Computed values

## YMo(BO3)2 (R-3, rhombohedral)
r2SCAN+U results
net magnetic moment per magnetic atom with unconstrained spin directions: 0.00 μ_B

## Sr3Cu2Fe2O5Se2 (I4/mmm)
r2SCAN meta-GGA results
net magnetic moment per magnetic atom with unconstrained spin directions: 0.00 μ_B

## ThCr2Si2-type TlCo2Se2 (I4/mmm, tetragonal)
r2SCAN meta-GGA results
net magnetic moment per magnetic atom with unconstrained spin directions: 0.00 μ_B